| crystal | space group | case | method | volume per atom [A^3/atom] |
|---|---|---|---|---|
| Ga5AlP3As3 | Cm | - | PBEsol | 21.4 |
| YGa3N4 | Pc | - | GFN1-xTB (tight binding) | 11.8 |
| W3AlC2 | P63/mmc | -0.8% uniaxial strain along [0001] | PET-OMAD-S (machine-learned potential) | 12.2 |
| PdTeSe | C2/m | - | PET-OMat-S (machine-learned potential) | 22.9 |